We ran r²SCAN on r²SCAN+rVV10 geometries on a surface Ru atom (bonded to 9 Ru, and to Cl of the adsorbate; level with the adsorbate-free surface's top heavy atom; one of 4 alike) beside intact adsorbed HfCp2Cl2 on pristine ruthenium (0001) substrate (adsorbate coverage of 0.99 per nm²) (remark: at best metastable, as a reacted form is lower) and found that its ground-state QTAIM charge of Ru is 0.05 e and its QTAIM charge of Ru in the presence of the core hole, including the hole's charge is -0.23 e.
We ran r²SCAN on r²SCAN+rVV10 geometries on a surface Ru atom (bonded to H, 6 Al and 4 Ru; level with the adsorbate-free surface's top heavy atom; one of 2 alike) beside intact adsorbed Al(NMe2)3 on bare RuAl(110) surface (adsorbate coverage of 1.00 per nm²) and found that its ground-state QTAIM charge of Ru is -1.77 e and its QTAIM charge of Ru in the presence of the core hole, including the hole's charge is -1.60 e.